At the PET-OMAD-S (machine-learned potential) level, tetragonal Na2Mg2AsP (space group P-4m2) shows a GH of 25.99 GPa, a Young's modulus E in the Hill approximation of 64.55 GPa, a single-crystal elastic constant C11 of 75.08 GPa, a single-crystal elastic constant C12 of 29.51 GPa, a single-crystal elastic constant C13 of 20.29 GPa and a single-crystal elastic constant C33 of 84.84 GPa.
According to PET-OMAD-S (machine-learned potential), tetragonal LiCaBN2 (space group I-4m2) has a GH of 12.81 GPa, a Young's modulus E in the Hill approximation of 35.93 GPa, a single-crystal elastic constant C11 of 75.48 GPa, a single-crystal elastic constant C12 of 61.39 GPa, a single-crystal elastic constant C13 of 44.93 GPa and a single-crystal elastic constant C33 of 97.53 GPa.
According to MEAM (force field), tetragonal MnFe4Co15 (space group P4/mmm) has a GH of 81.35 GPa, a Young's modulus E in the Hill approximation of 215.8 GPa, a single-crystal elastic constant C11 of 273.8 GPa, a single-crystal elastic constant C12 of 175.7 GPa, a single-crystal elastic constant C13 of 173.4 GPa and a single-crystal elastic constant C33 of 273.4 GPa.
According to SevenNet-0 (machine-learned potential), hexagonal NaBaAs (space group P-62m) has a GH of 11.41 GPa, a Young's modulus E in the Hill approximation of 29.81 GPa, a single-crystal elastic constant C11 of 37.50 GPa, a single-crystal elastic constant C12 of 20.59 GPa, a single-crystal elastic constant C13 of 17.66 GPa and a single-crystal elastic constant C33 of 44.03 GPa.
According to PBEsol, rhombohedral AlBAs2 (space group R3m) has a GH of 56.16 GPa, a Young's modulus E in the Hill approximation of 139.8 GPa, a single-crystal elastic constant C11 of 167.7 GPa, a single-crystal elastic constant C12 of 43.50 GPa and a single-crystal elastic constant C13 of 45.51 GPa.
At the PET-MAD-S 1.6 (machine-learned potential) level, tetragonal Pd4Cu3Ga (space group I4/mmm) shows a GH of 37.77 GPa, a Young's modulus E in the Hill approximation of 104.1 GPa, a single-crystal elastic constant C11 of 233.5 GPa, a single-crystal elastic constant C12 of 56.13 GPa, a single-crystal elastic constant C13 of 135.6 GPa and a single-crystal elastic constant C33 of 156.0 GPa.
At the PET-OMat-S (machine-learned potential) level, rhombohedral SrFeBi2O6 (space group R3) shows a GH of 38.51 GPa, a Young's modulus E in the Hill approximation of 103.1 GPa, a single-crystal elastic constant C11 of 175.1 GPa, a single-crystal elastic constant C12 of 111.1 GPa, a single-crystal elastic constant C13 of 72.41 GPa and a single-crystal elastic constant C33 of 127.0 GPa.
At the PET-OMat-S (machine-learned potential) level, Lu6P2SbAs3 (space group Cm) shows a GH of 51.08 GPa, a Young's modulus E in the Hill approximation of 126.2 GPa, a Poisson's ratio (Hill) of 0.236, a polycrystalline longitudinal elastic wave velocity vl of 4.131 km s⁻¹, a transverse wave speed cT in a polycrystalline solid of 2.429 km s⁻¹ and a ΘD (elastic) of 280.6 K.
At the MACE-MPA-0 (machine-learned potential) level, trigonal CsMoTeO6 (space group P312) shows a GH of 18.27 GPa, a Young's modulus E in the Hill approximation of 48.78 GPa, a single-crystal elastic constant C11 of 122.9 GPa, a single-crystal elastic constant C12 of 74.73 GPa, a single-crystal elastic constant C13 of 13.25 GPa and a single-crystal elastic constant C33 of 57.24 GPa.
At the EAM (force field) level, monoclinic CoCu2Al4 (space group C2/m) (remark: doubtful: it relaxed to a cell whose proportions differ from the given one's by over 8%) shows a GH of 35.93 GPa, a Young's modulus E in the Hill approximation of 96.13 GPa, a Poisson's ratio (Hill) of 0.338, a polycrystalline longitudinal elastic wave velocity vl of 5.541 km s⁻¹, a transverse wave speed cT in a polycrystalline solid of 2.742 km s⁻¹ and a ΘD (elastic) of 375.0 K.
At the SevenNet-0 (machine-learned potential) level, MnFeCo3Ni3 (space group C2/m) shows a GH of 46.18 GPa, a Young's modulus E in the Hill approximation of 123.1 GPa, a Poisson's ratio (Hill) of 0.333, a polycrystalline longitudinal elastic wave velocity vl of 4.607 km s⁻¹, a transverse wave speed cT in a polycrystalline solid of 2.305 km s⁻¹ and a ΘD (elastic) of 345.4 K.
According to PET-OMat-S+D3(BJ) (machine-learned potential), triclinic SnSi3Bi4S4 (space group P1) has a GH of 11.77 GPa, a Young's modulus E in the Hill approximation of 30.38 GPa and a Poisson's ratio (Hill) of 0.290.
At the SevenNet-0 (machine-learned potential) level, cubic RbKNaAgF6 (space group F-43m) shows a GH of 14.39 GPa, a Young's modulus E in the Hill approximation of 37.35 GPa, a single-crystal elastic constant C11 of 55.19 GPa, a single-crystal elastic constant C12 of 18.54 GPa, a single-crystal elastic constant C44 of 12.24 GPa and a Poisson's ratio (Hill) of 0.298.
According to SevenNet-0 (machine-learned potential), Sr5Bi2OS (space group P4/mmm) has a GH of 10.82 GPa, a Young's modulus E in the Hill approximation of 29.80 GPa, a single-crystal elastic constant C11 of 78.19 GPa, a single-crystal elastic constant C12 of 27.14 GPa, a single-crystal elastic constant C13 of 22.70 GPa and a single-crystal elastic constant C33 of 63.57 GPa.
At the SevenNet-0 (machine-learned potential) level, BaBiPO6 (space group P312) shows a GH of 31.83 GPa, a Young's modulus E in the Hill approximation of 85.00 GPa, a single-crystal elastic constant C11 of 166.1 GPa, a single-crystal elastic constant C12 of 95.57 GPa, a single-crystal elastic constant C13 of 49.50 GPa and a single-crystal elastic constant C33 of 99.54 GPa.
At the MACE-MPA-0 (machine-learned potential) level, MgCd3SeTe3 (space group Amm2) shows a GH of 12.52 GPa, a Young's modulus E in the Hill approximation of 33.57 GPa, a Poisson's ratio (Hill) of 0.341, a polycrystalline longitudinal elastic wave velocity vl of 3.233 km s⁻¹, a transverse wave speed cT in a polycrystalline solid of 1.589 km s⁻¹ and a ΘD (elastic) of 163.3 K.
According to PBEsol, orthorhombic Al4NP2As (space group Pmm2) has a GH of 49.16 GPa, a Young's modulus E in the Hill approximation of 126.2 GPa, a Poisson's ratio (Hill) of 0.284, a theoretical Vickers hardness (Hv, empirical model) of 7.424 GPa and a polycrystalline longitudinal elastic wave velocity vl of 7.350 km s⁻¹.
According to SevenNet-0 (machine-learned potential), orthorhombic Rh5Ni (space group Cmmm) has a GH of 75.43 GPa, a Young's modulus E in the Hill approximation of 206.7 GPa, a Poisson's ratio (Hill) of 0.370, a polycrystalline longitudinal elastic wave velocity vl of 5.639 km s⁻¹, a transverse wave speed cT in a polycrystalline solid of 2.558 km s⁻¹ and a ΘD (elastic) of 358.3 K.
At the SevenNet-0 (machine-learned potential) level, tetragonal ordered YAs0.5P0.5 (space group P4/mmm) shows a GH of 37.88 GPa, a Young's modulus E in the Hill approximation of 97.78 GPa, a single-crystal elastic constant C11 of 125.9 GPa, a single-crystal elastic constant C12 of 71.41 GPa, a single-crystal elastic constant C13 of 36.64 GPa and a single-crystal elastic constant C33 of 160.1 GPa.
According to SevenNet-l3i5 (machine-learned potential), tetragonal Sc5GeS4 (space group I4/m) has a GH of 41.85 GPa, a Young's modulus E in the Hill approximation of 109.0 GPa, a single-crystal elastic constant C11 of 162.7 GPa, a single-crystal elastic constant C12 of 65.61 GPa, a single-crystal elastic constant C13 of 53.59 GPa and a single-crystal elastic constant C33 of 159.1 GPa.
According to PET-OMat-S (machine-learned potential), Ta4Nb3 (space group I4/mmm) has a GH of 19.88 GPa, a Young's modulus E in the Hill approximation of 57.50 GPa, a single-crystal elastic constant C11 of 227.3 GPa, a single-crystal elastic constant C12 of 154.6 GPa, a single-crystal elastic constant C13 of 154.4 GPa and a single-crystal elastic constant C33 of 226.4 GPa.
According to r2SCAN, MgHg3S2Se2 (space group Fmm2) has a GH of 15.01 GPa, a Young's modulus E in the Hill approximation of 41.20 GPa, a Poisson's ratio (Hill) of 0.373, a polycrystalline longitudinal elastic wave velocity vl of 3.362 km s⁻¹ and a transverse wave speed cT in a polycrystalline solid of 1.514 km s⁻¹.
According to EAM (force field), MoPtPdCu (space group F-43m) (remark: doubtful: the cell is unstable against strain in DFT) has a GH of 24.37 GPa, a Young's modulus E in the Hill approximation of 69.56 GPa, a single-crystal elastic constant C11 of 162.3 GPa, a single-crystal elastic constant C12 of 157.4 GPa, a single-crystal elastic constant C44 of 69.96 GPa and a Poisson's ratio (Hill) of 0.427.
At the PET-OMat-S (machine-learned potential) level, MoPt2-type VPt2 (space group Immm) shows a GH of 108.1 GPa, a Young's modulus E in the Hill approximation of 280.8 GPa, a Poisson's ratio (Hill) of 0.299, a polycrystalline longitudinal elastic wave velocity vl of 4.765 km s⁻¹, a transverse wave speed cT in a polycrystalline solid of 2.551 km s⁻¹ and a ΘD (elastic) of 346.3 K.
At the EAM (force field) level, monoclinic CuAg (space group P21/m) (remark: doubtful) shows a GH of 28.55 GPa, a Young's modulus E in the Hill approximation of 79.06 GPa, a Poisson's ratio (Hill) of 0.385, a polycrystalline longitudinal elastic wave velocity vl of 3.992 km s⁻¹, a transverse wave speed cT in a polycrystalline solid of 1.729 km s⁻¹ and a ΘD (elastic) of 236.3 K.
According to SevenNet-l3i5 (machine-learned potential), hexagonal Zr3IrPdIn3 (space group P-6) has a GH of 27.01 GPa, a Young's modulus E in the Hill approximation of 75.04 GPa, a single-crystal elastic constant C11 of 151.7 GPa, a single-crystal elastic constant C12 of 93.02 GPa, a single-crystal elastic constant C13 of 95.81 GPa and a single-crystal elastic constant C33 of 141.5 GPa.
According to MACE-MPA-0 (machine-learned potential), monoclinic Pd8HgGe2 (space group C2/m) has a GH of 37.03 GPa, a Young's modulus E in the Hill approximation of 100.8 GPa, a Poisson's ratio (Hill) of 0.361, a polycrystalline longitudinal elastic wave velocity vl of 3.886 km s⁻¹, a transverse wave speed cT in a polycrystalline solid of 1.813 km s⁻¹ and a ΘD (elastic) of 241.0 K.
At the PET-OMat-S (machine-learned potential) level, orthorhombic Cr2Zn2CoNi (space group Amm2) shows a GH of 67.49 GPa, a Young's modulus E in the Hill approximation of 176.4 GPa, a Poisson's ratio (Hill) of 0.307, a polycrystalline longitudinal elastic wave velocity vl of 5.462 km s⁻¹, a transverse wave speed cT in a polycrystalline solid of 2.881 km s⁻¹ and a ΘD (elastic) of 418.9 K.
According to WC, cubic CsYbBr3 (space group Pm-3m) has a GH of 12.26 GPa, a Young's modulus E in the Hill approximation of 31.84 GPa, a single-crystal elastic constant C11 of 58.69 GPa, a single-crystal elastic constant C12 of 10.27 GPa, a single-crystal elastic constant C44 of 7.48 GPa and a Poisson's ratio (Hill) of 0.299.
According to PET-OMat-S (machine-learned potential), rhombohedral HfTi2Ta2N5 (space group R-3m) has a GH of 117.3 GPa, a Young's modulus E in the Hill approximation of 309.0 GPa, a single-crystal elastic constant C11 of 422.8 GPa, a single-crystal elastic constant C12 of 178.7 GPa, a single-crystal elastic constant C13 of 235.4 GPa and a single-crystal elastic constant C33 of 388.9 GPa.
At the EAM (force field) level, Pd3Al (space group Pm-3m) shows a GH of 43.30 GPa, a Young's modulus E in the Hill approximation of 118.7 GPa, a single-crystal elastic constant C11 of 188.6 GPa, a single-crystal elastic constant C12 of 135.0 GPa, a single-crystal elastic constant C44 of 59.71 GPa and a Poisson's ratio (Hill) of 0.371.
According to PET-OMat-S (machine-learned potential), tetragonal AgTl5 (space group I4/mcm) has a GH of 3.57 GPa, a Young's modulus E in the Hill approximation of 10.24 GPa, a single-crystal elastic constant C11 of 28.36 GPa, a single-crystal elastic constant C12 of 23.57 GPa, a single-crystal elastic constant C13 of 23.08 GPa and a single-crystal elastic constant C33 of 33.49 GPa.